monoclinic HfO2, point defect Sc_Hf, charge +1, spin 1, about C1 symmetry, nucleus: O with 2 Hf at 2.04 to 2.07 Å and 1 Sc at 2.16 Å, 2.56 Å from the atom with the most spin by DD-PBE0 on HSE06 geometries (remark: a lower, rearranged state exists) → isotropic part of the ¹⁷O hyperfine tensor -7.01 MHz, ¹⁷O dipolar hyperfine coupling T (A∥ = a_iso + 2T) -7.94 MHz, ¹⁷O CQ -1.65 MHz, Voronoi spin population of the atom 0.094 electrons
corundum (Al2O3), (Y_Al + Hf_Al) complex, charge 0, spin 1/2, about C3 symmetry, nucleus: O with 3 Al at 1.84 to 1.98 Å and 1 Hf at 2.04 Å, 2.04 Å from the atom with the most spin, mean of 3 alike by DD-PBE0 on HSE06 geometries → isotropic part of the ¹⁷O hyperfine tensor 0.67 MHz, ¹⁷O dipolar hyperfine coupling T (A∥ = a_iso + 2T) -2.59 MHz, Voronoi spin population of the atom 0.031 electrons